Simulation summary

We ran r²SCAN+U on NpVF6 [Fm-3m] and found that its field gradient Vzz (Np) is 0.00 ×10²¹ V/m², its field gradient Vzz (V) is 0.00 ×10²¹ V/m², its field gradient Vzz (F) is 6.92 ×10²¹ V/m² and its field gradient's asymmetry (F) is 0.00.
We ran r²SCAN+rVV10 on NH4ZnBr3 [P1] and found that its mean electron mass is 0.40 electron masses.